First-principles data

* VW₃ intermetallic [Immm, #71], (010) plane strained biaxially by -2.4%, remaining dimensions unchanged: AM05 D(E) averaged from about 0.2 eV below to about 0.2 eV above E_F 0.390 states/eV per atom, average v_F 7.381 10⁵ m/s
* molybdenum tungsten iron arsenide (MoWFe₂As₄) [Pm, #6]: DFT (r2SCAN) D(E) averaged from about 0.2 eV below to about 0.2 eV above E_F 0.473 states/eV per atom, spin polarisation near the Fermi level -24.07 %, largest on-site spin moment 2.551 Bohr magnetons